With r2SCAN+rVV10 shifted to the HSE06 gap, we obtain for Rb4K2BiSb [P-6m2] an ordinary refractive index at 589 nm of 2.76 and a refractive index for 589 nm light polarised parallel to the c-axis of 2.58. Calculations on InCl2 [Pnna] with r2SCAN+rVV10 yield a mean Bader atomic volume of indium of 23.2 Å3 and a mean Bader atomic volume of chlorine of 33.3 Å3. Calculations on Rb2O2 [Immm] with HSE yield a calculated minimum vertical gap between the valence and conduction bands of 3.47 eV and a calculated band gap including spin-orbit coupling of 3.39 eV. With r²SCAN, we obtain for Tb3FeGaS7 [P6_3] a highest spin magnetic moment μ_spin in any atom-centred sphere with 4f moments left out of 3.33 μ_B, a mean spin-splitting energy over the uppermost 1 eV of the occupied bands of 0.018 eV, a mean spin-splitting energy over the first 1 eV of the unoccupied bands of 0.008 eV and an E(best non-AM order) − E(best AM order) of 0.0 meV per magnetic atom. With r²SCAN, we obtain for La4RuGe [C2/c] an electric field gradient V_zz at Ru of 15.0 ×10²¹ V/m², an EFG asymmetry parameter η at the Ru site of 0.06, an abs(C_Q) for Ru of 167 MHz, a maximum ruthenium nuclear quadrupole resonance (NQR) frequency of 49.9 MHz, an electric field gradient V_zz at Ge of 6.71 ×10²¹ V/m² and an EFG asymmetry parameter η at the Ge site of 0.39. With r2SCAN+rVV10, we obtain for Cs4TlSbCl12 [I4_1/amd] an electric field gradient V_zz at Sb of 0.196 ×10²¹ V/m², an EFG asymmetry parameter η at the Sb site of 0.00, an abs(C_Q) for Sb of 2.57 MHz and a maximum antimony nuclear quadrupole resonance (NQR) frequency of 0.772 MHz. With r2SCAN+U+rVV10, we obtain for Cu2CrBr6 [C2/c] a magnetic moment of 0.22 μ_B/atom. Calculations on CaOsF6 [R-3] with r²SCAN yield an Os–F nearest-neighbor distance of 1.95 Å and a Ca–F nearest-neighbor distance of 2.26 Å. With r²SCAN, we obtain for strontium cobaltate (SrCoO3) [R-3m] an average cobalt spin moment with its induced spin polarisation included of 2.92 μ_B. With r²SCAN, we obtain for CaZrP [P4/nmm] a 450 nm reflectance of 32 %, a 550 nm reflectance of 30 %, a 633 nm reflectance of 39 % and a 650 nm reflectance of 40 %. With r²SCAN, we obtain for Cu9Zn2Ga [P4/mmm] a 11 component of the elastic stiffness tensor in Voigt notation of 173 GPa, a 12 component of the elastic stiffness tensor in Voigt notation of 137 GPa, a 13 component of the elastic stiffness tensor in Voigt notation of 137 GPa, a 33 component of the elastic stiffness tensor in Voigt notation of 170 GPa, a 44 component of the elastic stiffness tensor in Voigt notation of 86.3 GPa and a 66 component of the elastic stiffness tensor in Voigt notation of 81.2 GPa. With r²SCAN, we obtain for Sc2Ga2Sn [P4/mbm] a small-sphere absorption in water over the 400–700 nm range of 13 μm²/μm³ and a small-sphere absorption in water over the 700–1350 nm range of 4.8 μm²/μm³. Calculations on AlMoO3 [P2_1/m] with HSE yield a maximum magnitude of the atomic-sphere moment μ(Mo) of 1.65 μ_B. Calculations on Mg2Ni2Zn [Immm] with r²SCAN yield a N(E_F) of 0.43 per eV per atom. Calculations on NaScTe4 [P4/nbm] with r²SCAN yield a r2SCAN band gap without spin-orbit coupling of 0.07 eV. With HSE, we obtain for CaPd3Te [P21/m] a calculated band gap of 0.00 eV. Calculations on Hf2TaCo2 [Immm] with r²SCAN yield a Ta–Co nearest-neighbor distance of 2.40 Å and a Hf–Co nearest-neighbor distance of 2.80 Å. With r²SCAN, we obtain for ordered MgGa3.75Al0.25 [P4/mmm] a volume per atom of 17.7 Å³ per atom. With r²SCAN, we obtain for cobaltic sulfide (Co2S3) [P-31c] a volume per atom of 14.8 Å³ per atom. Calculations on Fe4RuIr3 [I4/mmm] with r²SCAN yield a Fe 3d PDOS at E_F (states/eV/Fe atom) of 0.19, a Ru 4d PDOS at E_F (states/eV/Ru atom) of 0.51 and an Ir 5d PDOS at E_F (states/eV/Ir atom) of 0.31. Calculations on the 237Np Mössbauer effect in ordered K0.5Li0.5NpCl4 [P-1] with r²SCAN yield a δ(Np) relative to NpAl2 of 31 mm/s. With r²SCAN, we obtain for Ca2Yb(BO3)2 [C2/m] a N(E_F) of 0.18 per eV per atom. With r²SCAN, we obtain for ZrCu4Al [F-43m] an enthalpy of formation of -0.20 eV per atom. With r2SCAN+rVV10, we obtain for CuC4N2H4Cl2 [C2/m] a 44 component of the elastic stiffness tensor in Voigt notation of 12.4 GPa, a 55 component of the elastic stiffness tensor in Voigt notation of 7.2 GPa, a 66 component of the elastic stiffness tensor in Voigt notation of 10.6 GPa, a 15 component of the elastic stiffness tensor in Voigt notation of -5.0 GPa, a 25 component of the elastic stiffness tensor in Voigt notation of 0.5 GPa and a 35 component of the elastic stiffness tensor in Voigt notation of -1.4 GPa. With r²SCAN, we obtain for ZnCr5Se8 [F-43m] (remark: elastically unstable) a 11 component of the elastic stiffness tensor in Voigt notation of 72.0 GPa, a 12 component of the elastic stiffness tensor in Voigt notation of 78.8 GPa and a 44 component of the elastic stiffness tensor in Voigt notation of 27.7 GPa. Calculations on Li3Er3SnS8 [R-3m] with r²SCAN yield an energy separation between the two highest valence bands of 0.00 eV. With r2SCAN+rVV10, we obtain for BiScS3 [P2_1/m] a 11 component of the elastic stiffness tensor in Voigt notation of 70.8 GPa, a 12 component of the elastic stiffness tensor in Voigt notation of 29.8 GPa, a 13 component of the elastic stiffness tensor in Voigt notation of 28.3 GPa, a 22 component of the elastic stiffness tensor in Voigt notation of 104 GPa, a 23 component of the elastic stiffness tensor in Voigt notation of 25.2 GPa and a 33 component of the elastic stiffness tensor in Voigt notation of 74.7 GPa. With r²SCAN, we obtain for K3PdO2 [Pnnm] a Pd–O nearest-neighbor distance of 1.95 Å and a K–O nearest-neighbor distance of 2.59 Å. With r²SCAN, we obtain for AcCrPuO6 [P-31c] a Cr atomic magnetic moment μ(Cr) of 2.21 μ_B, a Pu atomic magnetic moment μ(Pu) of 2.35 μ_B and an O atomic magnetic moment μ(O) of -0.07 μ_B. Calculations on Pt12CuSn3 [P4/mmm] with r²SCAN yield an enthalpy of formation of -0.31 eV per atom. With r²SCAN, we obtain for Sc4AuSiN [Cmcm] an average Bader charge of Sc of 1.61 e, an average Bader charge of Au of -2.34 e, an average Bader charge of Si of -2.15 e and an average Bader charge of N of -1.95 e. With r²SCAN, we obtain for ordered CuInSe1.5S0.5 [C2] an energy separation between the two highest valence bands of 0.00 eV.